DFT results

LaNi₉Ge₄ (space group I4/mcm, tetragonal); GGA-PBE; net spin moment: 0.00 μ_B/atom